crystal & space group & functional & bulk modulus B$_{0}$ [GPa] & measured \\
\hline
CdP$_{2}$ & I4$_{1}$22, no. 98 & r2SCAN meta-GGA & 53 & - \\
ordered Mg$_{0.25}$Zn$_{0.75}$Se & I$\bar{4}$2m, no. 121 & r2SCAN meta-GGA & 61 & - \\
ordered ZnTe$_{0.8}$S$_{0.2}$ & Imm2, no. 44 & r2SCAN+rVV10 & 56 & - \\
Mo$_{3}$ReC$_{4}$ & P$\bar{6}$m2, no. 187 & r2SCAN meta-GGA & 385 & - \\
Sc$_{2}$H$_{2}$S & P$\bar{3}$m1, no. 164 & r2SCAN meta-GGA & 103 & - \\
Y$_{2}$Cu$_{3}$O$_{6}$ & C2/m, no. 12 & r2SCAN+U & 140 & - \\
VW$_{4}$ & R$\bar{3}$m, no. 166 & r2SCAN meta-GGA & 296 & - \\
Zr$_{3}$Al$_{3}$C$_{5}$ & P6$_{3}$/mmc, no. 194 & r2SCAN+rVV10 & 208 & bulk modulus = 202 GPa (ceramic) \\
PbNd3Sn3TaO14 & C2/c, No. 15 & r2SCAN meta-GGA & 174 & - \\
Ga$_{7}$Ti$_{2}$V$_{7}$O$_{32}$ & P1, no. 1 & r2SCAN meta-GGA & 169 & - \\
Mg2CoRhO6 & R3 & r2SCAN meta-GGA & 207 & - \\
SrIn$_{2}$AsP & P2$_{1}$/m, no. 11 & r2SCAN+rVV10 & 46 & - \\